1. amorphous InGaZnO4, Ga atom (bonded to 4 O; 3.77 Å from the defect) at an O vacancy holding one H (charge -1; as H on metal; the missing O was bonded to 1 In, 1 Ga and 2 Zn; nearest metals Zn at 1.9 Å, Zn at 2.1 Å, In at 2.7 Å, Ga at 2.7 Å and Zn at 3.1 Å): HSE06 on r²SCAN geometries (remark: such values missed their lab check; a learned potential made the glass; metals trap two of the electrons, and in HSE06 such forms are almost never as stable as charge +1) ⁷¹Ga quadrupolar coupling constant C_Q 28.5 MHz